Task: estimate the r²SCAN result for S substituting for Al at the Σ5 (310)[001] symmetric tilt grain boundary in L12 Al3Sc (0.95 solute atoms per nm²) (remark: not checked against measurements).
Answer: segregation energy from the same sort of site in bulk Al<sub>3</sub>Sc (negative if bound) at the most stable site -1.93 eV